Si8Ti5W3 [Pmm2], neutral silicon vacancy (site 3 of 4), 32-atom simulation cell, with respect to the elemental phases | HSE06 (remark: doubtful: it includes the strain energy of another functional's geometry) | defect formation energy: 2.8 eV
ScZr5Rh6 [Cmmm], (010) surface, 20.7 Å film | MACE-MPA-0 (machine-learned potential) | surface energy: 1.4 J/m²